| compound | system | theory | remark | log10 of the rate constant from the adsorbed state in s⁻¹ at 250 °C |
|---|---|---|---|---|
| amorphous SiO2 surface with an OH density of 4.1 nm⁻² | reaction aniline → NHPh* + H* (by N-H scission, opening one of the surface's Si-O bonds), 1.45 nm² cell, gas at 10 Pa | transition-state theory on rev-vdW-DF2//r2SCAN+rVV10 | this method missed its lab check on sticking probabilities; one patch of a glass that a learned potential made; the slab has a lower form; with estimated vibrations | -4.9 |